We ran DFT (LDA) on monoclinic CoIr$_{3}$Ge$_{4}$ (Pm, No. 6) (remark: doubtful: it includes the strain energy of another functional's geometry) and found that its excess enthalpy over a mechanical mixture of Pnma CoGe and Pnma IrGe is 7.639 meV atom⁻¹.